Calculated properties

Ba3In2O5F2 (I4/mmm, No. 139) by SevenNet-0 (machine-learned potential) => E_f -2.51 eV per atom